First-principles data

## Li2PdIn (F-43m), neutral Li vacancy (next to 4 In and 4 Li), 32-atom cell, from the pure elements
DFT (PBE) results
formation energy: 0.73 eV

## Ta2O5(0 1 0) (Cmmm, orthorhombic), slab thickness = 19.5 Å
HSE06@PBE results
electron affinity: 3.98 eV
observed: Ta2O5 (phase not stated): electron affinity = 3.2 eV

## antifluorite K2S(1 1 1), slab thickness = 17.2 Å
DFT (PBE) results
electron affinity: 1.12 eV

## Be2ZnCdO4 (Pm, monoclinic)
DFT (PBEsol) results
mean electron effective mass: 0.31 electron masses

## Zn2STe (R3m), Se substituting for S, 1 in 7
SevenNet-l3i5 (machine-learned potential) results
substitution energy: -0.05 eV

## TiRuGe(0 0 1) (P4/nmm, tetragonal), slab thickness = 18.2 Å
MACE-MPA-0 (machine-learned potential) results
surface energy: 1.18 J/m²

## antifluorite Li2Te(1 1 1), slab thickness = 3.7 Å
DFT-LDA results
electron affinity: 1.92 eV

## Li2AuGe (F-43m)
revTPSS results
remark: doubtful: the k-mesh, or the interpolation on it, may be too coarse
density of states within about 0.4 eV of the Fermi level: 0.241 states/eV per atom

## HfMoC (P31m, trigonal), N_C (site 1 of 2), 1 out of 9
vdW-DF results
density of states within about 0.4 eV of the Fermi level: 0.488 states/eV per atom

## In2Ga3AlSb5As (Cm, monoclinic)
r2SCAN+rVV10 results
calculated band gap: 0.00 eV

## RuNiSi2 (P21), (001) surface, 9.1 Å film
DFT (PBEsol) results
mean distance to the nearest neighbour: 2.352 Å
distance between the film's outermost nuclei: 7.540 Å
shortest distance between two atoms: 2.330 Å

## Al2Cu (P-3m1, trigonal), Al_Cu (q = 0), in the aluminum-rich limit, using a cell of 27 atoms
DFT (PBEsol) results
remark: doubtful
formation energy: 0.24 eV

## beta-Si3N4 (P63/m), neutral Si vacancy, 42-atom cell
HSE06 hybrid DFT results
calculated widest gap near the Fermi level: 3.803 eV
calculated gap between filled and empty levels: 0.457 eV
net spin moment of the cell: 4 μB
largest spin moment on one atom: 0.842 μB
observed: undoped Si3N4 (amorphous): band gap = 5.0 eV (approximate value)

## Mg2ZnO3(10-10) (P-3m1, trigonal), slab thickness = 5.2 Å
DFT (PBE) results
remark: doubtful: it includes the strain energy of another functional's geometry
surface energy: 2.47 J/m²

## SnSi2 (I-4m2), (100) surface, 6.1 Å film, hydrogen-capped
DFT-LDA results
ionization potential: 4.71 eV

## WMoS4 (C2/m, monoclinic), free-standing 2D crystal, layer count 2
PBE+D3(BJ) results
cleavage energy: 0.56 J/m²